gas-phase dissociative ionization e⁻ + TeMe(NCO) → TeMe + NCO⁺ + 2 e⁻
functional: B2GP-PLYP-D3(BJ)//ωB97X-D3(BJ)
remark: not checked against measurements
thermochemical threshold at 0 K: 14.36 eV

gas-phase dissociative electron attachment e⁻ + ZnCl(NMe2) → Zn(NMe2) + Cl⁻
functional: ωB97M-V//ωB97X-D3(BJ)
remark: not checked against measurements
thermochemical threshold at 0 K: 1.03 eV

dissociative electron capture by TiCl yielding Ti⁻ + Cl in the gas phase
functional: B2GP-PLYP-D3(BJ)//ωB97X-D3(BJ)
remark: not checked against measurements
thermochemical threshold at 0 K: 4.39 eV

electron-impact fragmentation of ReO2Cl gas into the cation ReOCl⁺ and the atomic anion O⁻
functional: CCSD(T)//ωB97X-D3(BJ)
remark: not checked against measurements; some of this molecule's thresholds have a large triples correction
thermochemical threshold at 0 K: 14.41 eV

the gas-phase dissociative ionization e⁻ + MgH(NHMe) → MgH⁺ + NHMe + 2 e⁻
functional: B2GP-PLYP-D3(BJ)//ωB97X-D3(BJ)
remark: not checked against measurements
thermochemical threshold at 0 K: 10.16 eV

InH2(C2H4) + H⁺ + 2e⁻ channel in the electron ionization of gas-phase InH3(C2H4)
functional: ωB97M-V//ωB97X-D3(BJ)
remark: not checked against measurements
thermochemical threshold at 0 K: 16.49 eV

gas-phase dissociative electron attachment e⁻ + BCl3(PMe3) → BCl2(PMe3) + Cl⁻
functional: ωB97M-V//ωB97X-D3(BJ)
remark: not checked against measurements
thermochemical threshold at 0 K: 1.15 eV

gas-phase dissociative electron attachment e⁻ + AsH2(OtBu) → AsH2⁻ + OtBu
functional: ωB97M-V//ωB97X-D3(BJ)
remark: not checked against measurements
thermochemical threshold at 0 K: 1.58 eV